GGA-PBEsol predicts that Sc<sub>5</sub>Rh<sub>4</sub>Cu (P4/mmm) (under +3% shear between [100] and [001]) has a mean density of states in a window of roughly ±0.2 eV centred on E<sub>F</sub> of 0.434 states/eV per atom, a strain energy of 2.528 meV/atom and a shearing stress (τ) of 1.710 GPa.
SevenNet-l3i5 (machine-learned potential) predicts that La<sub>2</sub>Sc<sub>2</sub>In<sub>2</sub>O (I4/mmm) has a lowest ω<sub>opt</sub>(Γ) (< 0 if imaginary) of -95.45 1/cm.
GGA-PBEsol predicts that Zr<sub>2</sub>Nb<sub>2</sub>Ge<sub>3</sub> (C2/m) (biaxially strained by +0.75% in the (001) plane) has a mean atomic volume of 18.2 Å^3/atom.
r²SCAN gives SnV2O6 (C2/c) a V-site bond length averaged over the 6 nearest neighbours of 1.917 Å.
rVV10 gives NiO (Fm-3m) (remark: not the ground state; doubtful) a mean density of states in a window of roughly ±0.4 eV centred on E<sub>F</sub> of 0.478 states/eV per atom.
HSE gives U2Ti (P6/mmm) a calculated band-gap energy of 0.00 eV.
GGA-PBEsol predicts that NaBaVF<sub>6</sub> (P312) has a shear modulus (VRH average) of 18.36 GPa, an E<sub>Hill</sub> of 49.20 GPa, a C<sub>11</sub> of 71.88 GPa, a C<sub>12</sub> of 42.23 GPa, a C<sub>13</sub> of 41.63 GPa and a C<sub>33</sub> of 66.53 GPa.
optB88-vdW gives W<sub>4</sub>Ru<sub>2</sub>CoCu (Amm2) a calculated band-gap energy of 0.00 eV.
r²SCAN gives Ag4Au5Pd (P2/m) a mean atomic volume of 17.1 Å^3/atom.
HSE predicts that Ti<sub>3</sub>Sn (Pm-3m) (under +2.25% shear between [110] and [001]) (remark: doubtful) has a Fermi velocity averaged over the Fermi surface of 2.227 10⁵ m/s.
r²SCAN predicts that NaGaCr<sub>2</sub>O<sub>8</sub> (C2/m) (under biaxial strain of +3.6% in the (100) plane, other dimensions fixed) (remark: doubtful) has a hole eff. mass (directional harmonic avg.) of 2.116 m_e.
PBEsol+DMFT predicts that Hf<sub>4</sub>TiSSe<sub>9</sub> (P3m1) has a largest paramagnetic-state d-shell local moment at long times of 0.059 Bohr magnetons and a max. d-shell μ<sub>inst</sub> of 1.423 Bohr magnetons.